Computed values

Q: What does PBEsol on HSE06 geometries give for the complex formed by Al at the Si position and Cl at the C position in 4H-CSi [No. 186] (4H polytype, charge -1, spin 1/2, on the hexagonal site of C and the quasi-cubic site of Si, about C1 symmetry, nucleus: Cl with 2 Si at 2.17 to 2.47 Å and 1 Al at 2.25 Å, part of the defect, 2.47 Å from the atom with the most spin) (remark: the isotropic part lacks core polarization; in a test radical the isotropic part was over 25% off the all-electron value)?
A: The isotropic hyperfine parameter A$_{iso}$ of chlorine-35 is 37.9 MHz and the A$_{aniso}$(³⁵Cl) (A∥ = A$_{iso}$ + 2A_aniso) is 2.15 MHz.